DFT results

In experiments on WS2 (P63/mmc), a = 3.145, c = 12.25 Å (molybdenite). We ran PBE+D3(BJ) on WS$_{2}$ (P6$_{3}$/mmc) and found that its unit-cell parameter a is 3.153 Å and its c-axis length is 12.13 Å.
We ran optB88-vdW on a (001) surface slab of ordered Ga$_{0.2}$Al$_{0.8}$ (approximately 12 Å thick, {311} in cubic notation) and found that its work function is 4.25 eV.